## Be3O5Si in P-1, No. 2
r²SCAN results
formation energy: -2.95 eV atom⁻¹

## YSnGeSi6O in R-3m
r²SCAN results
formation energy: -0.65 eV atom⁻¹

## silver iodide (AgI) in F-43m, No. 216
r²SCAN results
formation energy: -0.31 eV atom⁻¹
expt.: formation enthalpy = -14.91 kcal/mol, or -0.3233 eV/atom (zinc blende (γ))

## InN2W in P-6m2, No. 187
GGA-PBEsol results
formation energy: -0.36 eV atom⁻¹

## BiGa2O4 in I41/amd, No. 141
r²SCAN results
formation energy: -1.66 eV atom⁻¹

## LuSc3Mo4C8 in P-3m1
r²SCAN results
formation energy: -0.42 eV atom⁻¹

## GeLi3MgP3 in Cc, No. 9
r²SCAN results
formation energy: -0.61 eV atom⁻¹

## Fe7Ta6 in R-3m, No. 166
r²SCAN results
formation energy: -0.09 eV atom⁻¹

## YZrNbB6 in R3m
r²SCAN results
formation energy: -0.86 eV atom⁻¹

## F2O6S2Se4 in P-1, No. 2
HSE06+D3 results
formation energy: -1.01 eV atom⁻¹

## GeOS in I212121, No. 24
r²SCANh results
formation energy: -1.03 eV atom⁻¹

## Dy2Ge6O2Se7 in P-3m1, No. 164
rev-vdW-DF2 results
formation energy: -1.11 eV atom⁻¹

## In4MgN5 in I-4, No. 82
r²SCAN+rVV10 results
formation energy: -0.13 eV atom⁻¹

## Pt(SO4)2 in P-3
optB86b-vdW results
formation energy: -1.01 eV atom⁻¹

## Re4Al3 in P4/nmm
r²SCAN results
formation energy: -0.33 eV atom⁻¹

## Ag3NO3Se in R3c, No. 161
HSE results
formation energy: -0.03 eV atom⁻¹